cubic CaCr4MnSe8 (F-43m), under uniaxial strain of +1% in the [111] direction, other dimensions fixed by PBEsol => minimum optical phonon frequency ω_min at the Γ point (imaginary modes negative) 73.92 cm⁻¹
Fe2PtPd (P4/mmm), +1.6% biaxial strain in the (001) plane by r2SCAN => minimum optical phonon frequency ω_min at the Γ point (imaginary modes negative) 107.0 cm⁻¹
IrAg7 (Fm-3m) by PBEsol => minimum optical phonon frequency ω_min at the Γ point (imaginary modes negative) 81.64 cm⁻¹
rhombohedral Pb3Se3SnTe (R3m) by PBEsol => minimum optical phonon frequency ω_min at the Γ point (imaginary modes negative) 35.99 cm⁻¹
cubic Ag3FO4Te (P-43m) by PBEsol => minimum optical phonon frequency ω_min at the Γ point (imaginary modes negative) 33.44 cm⁻¹
monoclinic ordered Sr2Cd0.5Hg0.5As2 (Cm), (001) in-plane biaxial strain of +1%, no out-of-plane cell relaxation by r2SCAN => minimum optical phonon frequency ω_min at the Γ point (imaginary modes negative) 44.12 cm⁻¹
rhombohedral BaO3Ti, under uniaxial strain of -1.6% in the [1-100] direction by r2SCAN => minimum optical phonon frequency ω_min at the Γ point (imaginary modes negative) 131.6 cm⁻¹
orthorhombic FeNbV (Imma) by PET-OMat-S (machine-learned potential) => minimum optical phonon frequency ω_min at the Γ point (imaginary modes negative) 104.9 cm⁻¹
cubic AuCa2O6Y (Fm-3m) by optPBE-vdW => minimum optical phonon frequency ω_min at the Γ point (imaginary modes negative) -227.0 cm⁻¹
rhombohedral CdO6SiY2 (R-3), lattice fixed to that of CdLa2SiO6 by HSE06 => minimum optical phonon frequency ω_min at the Γ point (imaginary modes negative) 111.8 cm⁻¹
orthorhombic Al2O8PSb (Cmmm) by r2SCAN => minimum optical phonon frequency ω_min at the Γ point (imaginary modes negative) 180.2 cm⁻¹
tetragonal As2Ni2Sr (I4/mmm), +3% isotropic strain within the (100) plane by HSE06 => minimum optical phonon frequency ω_min at the Γ point (imaginary modes negative) -50.77 cm⁻¹
tetragonal CGa2Hf6 (P4/mmm), lattice fixed to that of Ti6Ga2C by PBEsol => minimum optical phonon frequency ω_min at the Γ point (imaginary modes negative) 101.1 cm⁻¹
rhombohedral ordered In0.4Al0.6As0.4Sb0.6 (R3m) by SevenNet-0 (machine-learned potential) => minimum optical phonon frequency ω_min at the Γ point (imaginary modes negative) 28.48 cm⁻¹
tetragonal BiMn2 (P4/nmm) by SevenNet-l3i5 (machine-learned potential) (remark: not the ground state) => minimum optical phonon frequency ω_min at the Γ point (imaginary modes negative) 71.43 cm⁻¹
CuAl2-type NiTa2 (I4/mcm), +1% isotropic strain within the (100) plane by SevenNet-l3i5 (machine-learned potential) => minimum optical phonon frequency ω_min at the Γ point (imaginary modes negative) 82.05 cm⁻¹
tetragonal Hf2Mg3Ru (P4/mmm) by PET-OMat-S (machine-learned potential) => minimum optical phonon frequency ω_min at the Γ point (imaginary modes negative) 45.37 cm⁻¹
tetragonal CaPtTe (I41md) by PBEsol => minimum optical phonon frequency ω_min at the Γ point (imaginary modes negative) 22.32 cm⁻¹
rhombohedral CHfNb (R3m), lattice fixed to that of TiNbC by PET-OMAD-S (machine-learned potential) => minimum optical phonon frequency ω_min at the Γ point (imaginary modes negative) 179.9 cm⁻¹
monoclinic La6SSb3Se2 (C2/m), under uniaxial strain of -3% in the [010] direction by r2SCAN => minimum optical phonon frequency ω_min at the Γ point (imaginary modes negative) 60.03 cm⁻¹
monoclinic HNaSe (P21/m) by CAM-B3LYP => minimum optical phonon frequency ω_min at the Γ point (imaginary modes negative) 56.25 cm⁻¹
TaWIr6 (P4/mmm) by PBEsol => minimum optical phonon frequency ω_min at the Γ point (imaginary modes negative) 113.2 cm⁻¹, 300 K lattice-scattering resistivity in the basal plane 10.20 μΩ-cm, phonon-limited resistivity along the c axis at 300 K 9.911 μΩ-cm, electron-phonon interaction constant lambda 0.276, electron MFP at 300 K 13.57 nm
tetragonal H4KMgRb (I4mm), at a pressure of 5 GPa by PBEsol+D4 => minimum optical phonon frequency ω_min at the Γ point (imaginary modes negative) 109.9 cm⁻¹, orientationally averaged electronic relative permittivity ε_r,∞ 3.522, long-wavelength index of refraction (isotropic average) 1.877, birefringence Δn (n_e − n_o) -0.028
cubic Co2NbZn (Fm-3m), +1.2% isotropic strain within the (001) plane by HSE06 (remark: doubtful) => minimum optical phonon frequency ω_min at the Γ point (imaginary modes negative) 180.0 cm⁻¹